Calculated properties

θ-alumina [C2/m], complex formed by fluorine replacing oxygen and fluorine replacing oxygen, charge -1, spin 1/2, on the O site with 3 Al at a mean 1.83 Å and the O site with 3 Al at a mean 1.79 Å, about C1 symmetry, nucleus: Al with 5 O at 1.88 to 2.04 Å, 2.86 Å from the atom with the most spin | r2SCAN on HSE06 geometries | quadrupole coupling eQVzz/h of ²⁷Al: -5.00 MHz | net spin on the atom (in its Voronoi cell): 0.243 electrons
reaction ZrCp2Cl2* → ZrCpCl2* + (Cp)* on Al-terminated D023-ZrAl3(110) | harmonic transition-state theory on RPBE//rev-vdW-DF2 (remark: DFT didn't follow the whole path) | log10 of the forward rate constant in s⁻¹ (200 °C): 1.4 | log10 of the forward rate constant in s⁻¹ (300 °C): 3.5 | log10 of the forward rate constant in s⁻¹ (400 °C): 5.1 | log10 of the backward rate constant in s⁻¹ (300 °C, per site at unit coverages): 1.3 | log10 of the reaction probability per collision from the gas (300 °C): -14.2
elementary step Si₃H₈* → SiH₃SiH₂* + SiH₃* over the Si termination of NiSi₂(111) in the presence of preadsorbed chlorine (8.7 atoms/nm²), 1.15 nm² cell | r2SCAN+rVV10//rev-vdW-DF2 (remark: the same calculation in rev-vdW-DF2 missed its lab check on clean surfaces' barriers; the surface itself rearranges; the layer rearranges into a higher form than its reference, and a lower one may exist; an adsorbed state may be short-lived; no saddle, and the path may rise further) | energy of the proposed path's top above the separately adsorbed products: 1.47 eV
amorphous phase of In-Ga-Zn-O with 1:3:2 cation stoichiometry, Ga atom (bonded to 4 O; 3.87 Å from the defect) at an O vacancy with one H 3.8 Å away (charge -1; as H on metal; the missing O was bonded to 3 Ga; the metals nearest to the vacant site are Ga at 1.4 Å, In at 2.1 Å, Zn at 2.4 Å, Ga at 3.3 Å and Ga at 3.4 Å) | LAK on r2SCAN geometries (remark: such values missed their lab check; a learned potential made the glass; metals trap two of the electrons, and in HSE06 such forms are almost never as stable as charge +1) | quadrupole coupling C_Q of ⁷¹Ga: 10.9 MHz
Rh(111)-supported Ag4 cluster, unreacted with the surface | DFT-PBEsol (remark: the same calculation in r2SCAN+rVV10 missed its lab check) | energy of the heaped or upright form less the flat-lying form: 0.80 eV
uncovered (0001) face of ruthenium, C atom (bonded to H, 2 C and Hf; C-C 1.43 to 1.46 Å, C-Hf 2.38 Å) of intact adsorbed Hf(MeCp)2Me(OMe), coverage 0.63 per nm² | r2SCAN on r2SCAN+rVV10 geometries (remark: partly dissociated, with a bond stretched by over 18%; at best metastable, as a reacted form is lower) | Bader charge of C (ground state): -0.34 e | Bader charge of C (with the core hole, counting its charge): -1.31 e | adsorbate's gain of Bader electrons with the core hole (which overstates the charge transfer): 0.71
quartz-type germanium dioxide, yttrium replacing germanium, charge 0, spin 1/2, about C1 symmetry, nucleus: Ge with 4 O at 1.73 to 1.74 Å, 4.43 Å from the atom with the most spin | DD-PBE0 on HSE06 geometries (remark: a lower, rearranged state exists; the isotropic part lacks core polarization) | isotropic ⁷³Ge hyperfine coupling a: 0.71 MHz | axial ⁷³Ge hyperfine coupling b (A∥ = a + 2b): -0.01 MHz
beta-gallium oxide [C2/m], complex formed by zirconium replacing gallium and lithium replacing gallium, charge +1, spin 1, on the Ga site with 4 O at a mean 1.84 Å and the Ga site with 6 O at a mean 2.00 Å, about C1 symmetry, nucleus: Ga with 6 O at 1.92 to 2.09 Å, 2.02 Å from the atom with the most spin | DD-PBE0 on HSE06 geometries | quadrupole coupling eQVzz/h of ⁶⁹Ga: 13.1 MHz | net spin on the atom (in its Voronoi cell): -0.006 electrons
the reaction TiCl4* + SiCl3* → TiCl3* + SiCl4* on Si/Ti-terminated C54-TiSi2(131) (axes a < b < c) | optB88-vdW//rev-vdW-DF2 (remark: the same calculation in rev-vdW-DF2 missed its lab check; further bonds break past the saddle) | activation barrier from the separately adsorbed reactants: 1.40 eV
tetragonal zirconium silicate [I4₁/amd], boron replacing zirconium | DFT-HSE06 (remark: the host's gap may be too narrow; not checked against measurements) | transition level above valence band (+3/+2): 0.60 eV | transition level below conduction band (+3/+2): 5.86 eV | transition level above valence band (+2/+1): 0.87 eV | transition level below conduction band (+2/+1): 5.59 eV | transition level above valence band (+1/-1): 1.32 eV | transition level below conduction band (+1/-1): 5.14 eV
monoclinic arsenic triselenide, bismuth replacing selenium, on the 4e site with 2 As neighbours at a mean 2.45 Å | r2SCAN+rVV10 | local moment on the Bi atom (charge 0, in its PAW sphere): 0.41 μB
clean GaN(101̄0) surface, etch step CCl4(g) → CCl3 (on 2 Ga) + Cl (on 1 Ga), where the CCl3 is held only through its Cl, with no bond from its C to the surface (CCl4 breaking its C-Cl bond), 0.99 nm² cell | r2SCAN+rVV10 (remark: not checked against measurements; a far lower form of the product probably exists; the path was followed in a higher electronic state) | reaction energy (from the separated reactants to the product): -0.94 eV
tetragonal titanium aluminide [P4/mmm], cleavage fracture on (110) planes, L10 structure, cut between atomic planes 1.41 Å apart, with Al outermost on one side and Ti on the other | DFT-r2SCAN (remark: not checked against measurements; r2SCAN probably overstates the clean faces' magnetism) | relaxed work of separation (both faces together, in the 1×1 cell): 4.13 J/m² | rigid work of separation (both faces together, unrelaxed): 4.22 J/m² | peak traction (in rigid separation): 23.7 GPa | opening at the peak traction: 0.75 Å | rigid work of separation per broken bond: 0.50 eV
α-quartz silica, complex formed by interstitial copper and gallium replacing silicon, charge +1, spin 1/2, about C1 symmetry, nucleus: Si with 4 O at 1.59 to 1.64 Å, 2.82 Å from the atom with the most spin | PBEsol on HSE06 geometries (remark: the isotropic part lacks core polarization) | isotropic ²⁹Si hyperfine coupling a: 3.79 MHz | axial ²⁹Si hyperfine coupling b (A∥ = a + 2b): 0.64 MHz
OH-terminated amorphous InGaZnO₄ (6.9 OH nm⁻²), C atom (in C6H18N3Ta; bonded to 3 H and N; one of 6 alike) of the adsorbed product of the step O-H* + O-Ta(NMe2)4* → (O)2Ta(NMe2)3* + HNMe2 (earlier: Ta(NMe2)5 binds at O-H and loses NMe2 as HNMe2), coverage 0.86 per nm² | HSE06 ΔSCF on r2SCAN+rVV10 geometries (remark: not checked against measurements; one small patch, and a learned potential made the glass; the surface is metastable, as it has a lower form; the product may have lower forms) | core-level C 1s binding-energy shift (relative to C bonded to 3 H and N in gaseous Ta(NMe2)5): 0.43 eV
SiF₃I* → SiF₃* + I* on Si-terminated HfSi(210) (b < c < a) | r2SCAN+rVV10//rev-vdW-DF2 (remark: the same calculation in rev-vdW-DF2 missed its lab check) | activation barrier from the adsorbed reactant: 0.16 eV | energy of the transition state relative to the gas-phase reactant: -0.59 eV